Compound, Symmetry, Method, Average I-site bond length (3 nearest neighbors) [Å]
AsSeI, P21/m, r2SCAN+D3(BJ), 3.068